Calculated properties

* orthorhombic intermetallic LaY2In in Immm: r2SCAN real part of the dielectric function at 633 nm -3.4, dielectric loss factor ε″ at 633 nm wavelength 20
* tetragonal intermetallic SrLa2Sn2 in P4/mbm: r2SCAN real part of the dielectric function at 633 nm 2.3, dielectric loss factor ε″ at 633 nm wavelength 17
* orthorhombic intermetallic Zr5Rh2In4 in Pbam: r2SCAN real part of the dielectric function at 633 nm 1.3, dielectric loss factor ε″ at 633 nm wavelength 24
* LaZr2Pd9 in P4/mmm: r2SCAN real part of the dielectric function at 633 nm 28, dielectric loss factor ε″ at 633 nm wavelength 33
* rhombohedral zinc tin antimonide Zn3SnSb3 in R-3: r2SCAN+rVV10 real part of the dielectric function at 633 nm 8.7, dielectric loss factor ε″ at 633 nm wavelength 32
* orthorhombic yttrium rhodium antimonide YRh5Sb2 in Immm: r2SCAN real part of the dielectric function at 633 nm -4.4, dielectric loss factor ε″ at 633 nm wavelength 28
* rhombohedral bismuth copper indium selenide BiCuIn4Se8 in R3m: r2SCAN+rVV10 real part of the dielectric function at 633 nm 13, dielectric loss factor ε″ at 633 nm wavelength 5.0
* hexagonal Hf5NSi3 in P6_3/mcm: r2SCAN real part of the dielectric function at 633 nm 8.1, dielectric loss factor ε″ at 633 nm wavelength 18
* orthorhombic intermetallic CeRuAl in Pnma: r2SCAN real part of the dielectric function at 633 nm 8.8, dielectric loss factor ε″ at 633 nm wavelength 33
* tetragonal intermetallic Zr8Cu3Ag in P4/mmm: r2SCAN real part of the dielectric function at 633 nm -0.47, dielectric loss factor ε″ at 633 nm wavelength 22
* cubic intermetallic NbMn2 in Fd-3m: r2SCAN real part of the dielectric function at 633 nm -0.81, dielectric loss factor ε″ at 633 nm wavelength 26
* BaPdAu in P-6m2: r2SCAN real part of the dielectric function at 633 nm 4.0, dielectric loss factor ε″ at 633 nm wavelength 10
* MoP2 in Cmc21: r2SCAN real part of the dielectric function at 633 nm 20, dielectric loss factor ε″ at 633 nm wavelength 16
* Y6Zn2Ga in Immm: r2SCAN real part of the dielectric function at 633 nm -6.2, dielectric loss factor ε″ at 633 nm wavelength 17
* rhombohedral thallium copper telluride TlCu3Te3 in R-3: r2SCAN+rVV10 real part of the dielectric function at 633 nm 2.7, dielectric loss factor ε″ at 633 nm wavelength 3.1
* cubic intermetallic FeRuIrAl in F-43m: r2SCAN real part of the dielectric function at 633 nm 18, dielectric loss factor ε″ at 633 nm wavelength 28
* Sr2Cu6GaAl in R-3m: r2SCAN real part of the dielectric function at 633 nm -14, dielectric loss factor ε″ at 633 nm wavelength 14
* orthorhombic vanadium tungsten silicide V12WSi3 in Pmmm: r2SCAN real part of the dielectric function at 633 nm -3.8, dielectric loss factor ε″ at 633 nm wavelength 29
* tetragonal intermetallic YAu2InGa in P4/nmm: r2SCAN real part of the dielectric function at 633 nm -3.3, dielectric loss factor ε″ at 633 nm wavelength 14
* tetragonal intermetallic CdBi2 in I4_122: r2SCAN+rVV10 real part of the dielectric function at 633 nm 6.7, dielectric loss factor ε″ at 633 nm wavelength 41
* HfRhIrSn in I-4m2: r2SCAN real part of the dielectric function at 633 nm 9.3, dielectric loss factor ε″ at 633 nm wavelength 19
* hexagonal intermetallic ErPtIn in P-62m: r2SCAN real part of the dielectric function at 633 nm 5.1, dielectric loss factor ε″ at 633 nm wavelength 17
* Y4RuPt in C2/c: r2SCAN real part of the dielectric function at 633 nm 0.52, dielectric loss factor ε″ at 633 nm wavelength 15
* MoMn4Al in F-43m: r2SCAN real part of the dielectric function at 633 nm 6.5, dielectric loss factor ε″ at 633 nm wavelength 31
* tetragonal intermetallic La4Mg3Ga in P4/mmm: r2SCAN real part of the dielectric function at 633 nm -6.6, dielectric loss factor ε″ at 633 nm wavelength 19
* cubic nickel zinc germanide Ni7Zn6Ge2 in Fd-3m: r2SCAN real part of the dielectric function at 633 nm -6.0, dielectric loss factor ε″ at 633 nm wavelength 11
* hexagonal zirconium nickel sulfide Zr6NiS2 in P-62m: r2SCAN real part of the dielectric function at 633 nm -0.88, dielectric loss factor ε″ at 633 nm wavelength 25
* hexagonal calcium copper zinc antimonide Ca2CuZn2Sb3 in P6_3/mmc: r2SCAN+rVV10 real part of the dielectric function at 633 nm 26, dielectric loss factor ε″ at 633 nm wavelength 7.3
* hexagonal intermetallic Zr3Pt2AuAl3 in P-62m: r2SCAN real part of the dielectric function at 633 nm 1.1, dielectric loss factor ε″ at 633 nm wavelength 24
* CaAu4In in Cmmm: r2SCAN real part of the dielectric function at 633 nm -13, dielectric loss factor ε″ at 633 nm wavelength 16
* orthorhombic intermetallic Ba3Zn3Al in Cmcm: r2SCAN real part of the dielectric function at 633 nm -7.5, dielectric loss factor ε″ at 633 nm wavelength 15
* tetragonal AsCu2La2O2Te in P4mm: r2SCAN real part of the dielectric function at 633 nm 6.7, dielectric loss factor ε″ at 633 nm wavelength 0.87